{"formula": "trigonal C2 Ce3 N1", "sg": "P-3m1", "xc": "DFT (r2SCAN)", "theoretical density [g cm⁻³]": 7.40, "cohesive energy [eV/atom]": 6.02, "N(E_F) [per eV per atom]": 0.805}
{"formula": "rhombohedral Ho1 Li1 Te2", "sg": "R-3m", "xc": "DFT (r2SCAN)", "theoretical density [g cm⁻³]": 6.20, "energy relative to competing phases [meV atom⁻¹]": -29}
{"formula": "triclinic uranyl sulfate", "sg": "P-1", "xc": "r2SCAN+rVV10", "theoretical density [g cm⁻³]": 5.32, "energy relative to competing phases [meV atom⁻¹]": 20, "cohesive energy [eV/atom]": 5.63, "lab value": "UO2(SO4) (phase not stated): density = 5.24 g/cm³"}
{"formula": "monoclinic Hf31 O64 Ru1", "sg": "Cm", "xc": "DFT (r2SCAN)", "theoretical density [g cm⁻³]": 10.38, "energy relative to competing phases [meV atom⁻¹]": 58, "cohesive energy [eV/atom]": 7.68}
{"formula": "K2MgTiS4", "sg": "Fddd", "xc": "r2SCAN+rVV10", "theoretical density [g cm⁻³]": 2.13, "energy relative to competing phases [meV atom⁻¹]": 71, "cohesive energy [eV/atom]": 4.16}
{"formula": "tetragonal Al1 Cd1 Ga1 Ge1 P4", "sg": "I-4", "xc": "DFT (r2SCAN)", "theoretical density [g cm⁻³]": 3.94, "energy relative to competing phases [meV atom⁻¹]": 34, "cohesive energy [eV/atom]": 3.48}
{"formula": "Ta3Nb4B4C4", "sg": "Immm", "xc": "DFT (r2SCAN)", "theoretical density [g cm⁻³]": 10.25, "energy relative to competing phases [meV atom⁻¹]": 14, "cohesive energy [eV/atom]": 7.73, "N(E_F) [per eV per atom]": 0.19}
{"formula": "ErMg8", "sg": "P3m1", "xc": "DFT (r2SCAN)", "theoretical density [g cm⁻³]": 2.81, "energy relative to competing phases [meV atom⁻¹]": 43, "N(E_F) [per eV per atom]": 0.53}
{"formula": "KTa4C2N4", "sg": "P21/m", "xc": "DFT (r2SCAN)", "theoretical density [g cm⁻³]": 8.80, "energy relative to competing phases [meV atom⁻¹]": 122, "cohesive energy [eV/atom]": 7.00, "N(E_F) [per eV per atom]": 0.15}
{"formula": "rhombohedral Li1 Sb5 Te2", "sg": "R-3m", "xc": "r2SCAN+D4", "theoretical density [g cm⁻³]": 6.33, "N(E_F) [per eV per atom]": 0.117}
{"formula": "orthorhombic Ge3 Pd2 Pt1", "sg": "Pnma", "xc": "DFT (r2SCAN)", "theoretical density [g cm⁻³]": 10.66, "energy relative to competing phases [meV atom⁻¹]": 1, "cohesive energy [eV/atom]": 4.70, "N(E_F) [per eV per atom]": 0.26}
{"formula": "monoclinic Au3 Ba1 La1 Zn1", "sg": "P21/m", "xc": "DFT (r2SCAN)", "theoretical density [g cm⁻³]": 9.93, "energy relative to competing phases [meV atom⁻¹]": -10, "cohesive energy [eV/atom]": 3.73, "N(E_F) [per eV per atom]": 0.64}
{"formula": "trigonal Be5 Ni7", "sg": "P-3m1", "xc": "DFT (r2SCAN)", "theoretical density [g cm⁻³]": 6.98, "energy relative to competing phases [meV atom⁻¹]": 35, "cohesive energy [eV/atom]": 4.65, "N(E_F) [per eV per atom]": 0.31}
{"formula": "tetragonal I3 Li1 Th2", "sg": "I4/mmm", "xc": "r2SCAN+rVV10", "theoretical density [g cm⁻³]": 7.22, "energy relative to competing phases [meV atom⁻¹]": 210, "cohesive energy [eV/atom]": 3.98, "N(E_F) [per eV per atom]": 0.58}
{"formula": "orthorhombic Cs1 Mo1 Sb5 Sn6 V8", "sg": "Cmmm", "xc": "r2SCAN+rVV10", "theoretical density [g cm⁻³]": 6.75, "energy relative to competing phases [meV atom⁻¹]": 25, "cohesive energy [eV/atom]": 4.08, "N(E_F) [per eV per atom]": 0.19}
{"formula": "orthorhombic Br3 Sc1 Tb1", "sg": "Pbam", "xc": "r2SCAN+rVV10", "theoretical density [g cm⁻³]": 4.63, "energy relative to competing phases [meV atom⁻¹]": 30}
{"formula": "monoclinic Br8 Nb5 Te2", "sg": "C2/m", "xc": "r2SCAN+D4", "theoretical density [g cm⁻³]": 5.83}
{"formula": "orthorhombic Li1 Ni2 Pr2", "sg": "Cmmm", "xc": "DFT (r2SCAN)", "theoretical density [g cm⁻³]": 5.85, "energy relative to competing phases [meV atom⁻¹]": 22, "N(E_F) [per eV per atom]": 0.59}
{"formula": "cubic As3 Ga3 Ge2", "sg": "I213", "xc": "r2SCAN+rVV10", "theoretical density [g cm⁻³]": 5.30, "energy relative to competing phases [meV atom⁻¹]": 84, "cohesive energy [eV/atom]": 3.55}
{"formula": "monoclinic F1 La2 N1 Se1", "sg": "P21/m", "xc": "DFT (r2SCAN)", "theoretical density [g cm⁻³]": 5.87, "energy relative to competing phases [meV atom⁻¹]": -18, "cohesive energy [eV/atom]": 5.96}
{"formula": "monoclinic trimagnesium phosphate", "sg": "P21/c", "xc": "DFT (r2SCAN)", "theoretical density [g cm⁻³]": 3.01, "energy relative to competing phases [meV atom⁻¹]": 32, "cohesive energy [eV/atom]": 5.49, "lab value": "Mg3(PO4)2 (monoclinic, P21/c): density = 2.74 g/cm³"}
{"formula": "orthorhombic B1 Nd1 Ni4", "sg": "Imma", "xc": "DFT (r2SCAN)", "theoretical density [g cm⁻³]": 8.57, "energy relative to competing phases [meV atom⁻¹]": -16, "N(E_F) [per eV per atom]": 0.43}
{"formula": "triclinic Cs1 Li11 S16 Sb3 Ta1", "sg": "P-1", "xc": "r2SCAN+rVV10", "theoretical density [g cm⁻³]": 2.81, "cohesive energy [eV/atom]": 3.71}
{"formula": "hexagonal C6 Hf1 Mo3 Ti2", "sg": "P6322", "xc": "DFT (r2SCAN)", "theoretical density [g cm⁻³]": 8.38, "energy relative to competing phases [meV atom⁻¹]": 14, "cohesive energy [eV/atom]": 7.15, "N(E_F) [per eV per atom]": 0.05}
{"formula": "Ti2AlC", "sg": "R-3m", "xc": "DFT (r2SCAN)", "theoretical density [g cm⁻³]": 3.88, "cohesive energy [eV/atom]": 5.75, "N(E_F) [per eV per atom]": 0.561, "lab value": "Ti2AlC (211 MAX phase, P63/mmc): density = 4.1 g/cm³"}
{"formula": "cubic Fe4 Hf3 Nb1 Sn4", "sg": "P-43m", "xc": "DFT (r2SCAN)", "theoretical density [g cm⁻³]": 9.36, "cohesive energy [eV/atom]": 4.89, "N(E_F) [per eV per atom]": 0.30}
{"formula": "hexagonal Cu3 Mg2 O6 Ta1", "sg": "P63/mcm", "xc": "DFT (r2SCAN)", "theoretical density [g cm⁻³]": 6.07, "cohesive energy [eV/atom]": 5.45}
{"formula": "tetragonal Bi10 Cu3 Nb1", "sg": "I4/m", "xc": "r2SCAN+U", "theoretical density [g cm⁻³]": 10.14, "N(E_F) [per eV per atom]": 0.40}
{"formula": "tetragonal Pd1 Si9", "sg": "I-4m2", "xc": "DFT (r2SCAN)", "theoretical density [g cm⁻³]": 3.06, "energy relative to competing phases [meV atom⁻¹]": 37, "cohesive energy [eV/atom]": 4.68, "N(E_F) [per eV per atom]": 0.07}
{"formula": "orthorhombic Bi1 La1 O1 S2", "sg": "Pmn21", "xc": "r2SCAN+D4", "theoretical density [g cm⁻³]": 6.19, "energy relative to competing phases [meV atom⁻¹]": -5}
{"formula": "Cu2CdGeO4", "sg": "I-42m", "xc": "r2SCAN+rVV10", "theoretical density [g cm⁻³]": 6.23, "energy relative to competing phases [meV atom⁻¹]": 175, "cohesive energy [eV/atom]": 4.22, "N(E_F) [per eV per atom]": 0.33}
{"formula": "Rh5CuIn6", "sg": "P-3m1", "xc": "r2SCAN+rVV10", "theoretical density [g cm⁻³]": 10.75, "energy relative to competing phases [meV atom⁻¹]": 43, "cohesive energy [eV/atom]": 4.50, "N(E_F) [per eV per atom]": 0.28}